Calculated properties

formula & symmetry & system & functional & result \\
\hline
BeO (beryllium oxide) & P42/mnm, No. 136 & uniaxial strain ε = -2% along [110] & PET-MAD-S 1.6 (machine-learned potential) & energy difference ΔE with respect to the unstrained lattice 3.091 meV/atom; uniaxial stress (tension positive) -6.979 GPa \\
ordered Zn0.5Cd0.5S0.5Se0.5 & Cm, No. 8 & +0.5% biaxial strain parallel to (001) & BLYP+D3(BJ) & energy difference ΔE with respect to the unstrained lattice 0.271 meV/atom; mean biaxial stress (tension positive) 0.330 GPa \\